## In2GaAsP2 (Cc), (010) facet, 12.3 Å film
r2SCAN results
ionization energy: 5.38 eV

## Be3ZnSTeSe2 (Cm), (010) facet, 15.2 Å film
LDA results
ionization energy: 5.90 eV